Simulation summary

Within r2SCAN+rVV10, the reaction C2H5* + H* → C2H6(g) (recombinative desorption) at two bonded surface atoms (In-C2H5 and As-H) on otherwise uncovered (110) surface of InAs (lateral cell area of 1.57 nm²) is found to have a transition-state interatomic distance of the C–H bond made in the reaction of 1.64 Å, a transition-state interatomic distance of the In–C bond broken in the reaction of 2.36 Å, a transition-state interatomic distance of the As–H bond broken in the reaction of 1.81 Å and a lower bound on ν‡ (imaginary mode, absolute value) of 1174 1/cm.